rVV10 run on HfTiSe4 (space group P-3m1), Sc substituting for Hf, 1 in 6 finished: density of states within about 0.4 eV of the Fermi energy = 0.339 states/eV per atom
GGA-PBEsol run on tetragonal Ti2NbRh3 (space group P4/mmm), neutral Nb vacancy, 24-atom supercell finished: density of states within about 0.4 eV of the Fermi energy = 0.918 states/eV per atom
r2SCAN+SOC run on tetragonal Ca2Zn4AlGe3 (space group P-4m2) finished: density of states within about 0.4 eV of the Fermi energy = 0.176 states/eV per atom
HSE12s run on orthorhombic Cu14ZnGe (space group Amm2), neutral Cu vacancy (site 1 of 7), 48-atom supercell finished: density of states within about 0.4 eV of the Fermi energy = 0.228 states/eV per atom
OFR2 run on orthorhombic Ti3Ni (space group Imm2) finished: density of states within about 0.4 eV of the Fermi energy = 1.156 states/eV per atom
GGA-PBEsol run on SrLa4Te5 (space group I4/mmm), neutral Te vacancy (next to 2 La and 4 Sr), 30-atom cell finished: density of states within about 0.4 eV of the Fermi energy = 0.687 states/eV per atom
r2SCAN+SOC run on rhombohedral Y2Hf3Zn2 (space group R3m), Ga substitutional on Zn (next to 4 Hf, 4 Y and 3 Zn), site fraction 1/8 finished: density of states within about 0.4 eV of the Fermi energy = 0.662 states/eV per atom
GGA-PBEsol run on BaMg5Al2 (space group Immm), Sr substituting for Ba, 25% Sr finished: density of states within about 0.4 eV of the Fermi energy = 0.431 states/eV per atom
TM run on MgZr6Bi2 (space group P31m), neutral Mg-on-Zr antisite (12-fold site), 27-atom cell finished: density of states within about 0.4 eV of the Fermi energy = 0.814 states/eV per atom
HISS run on Al2C (space group P63/mmc), neutral Al-on-C antisite, 54-atom cell finished: density of states within about 0.4 eV of the Fermi energy = 0.113 states/eV per atom
MS2 run on trigonal Hf3W3C4Si2 (space group P3m1), Nb substitutional on Hf (site 2 of 3), 11.1% Nb substitution (remark: doubtful: the cells may differ in a second way, such as a distortion that only some of them made, so their differences needn't come from the stated change) finished: density of states within about 0.4 eV of the Fermi energy = 0.373 states/eV per atom
SG4 run on cubic MgHfPtZn (space group F-43m) finished: density of states within about 0.4 eV of the Fermi energy = 0.410 states/eV per atom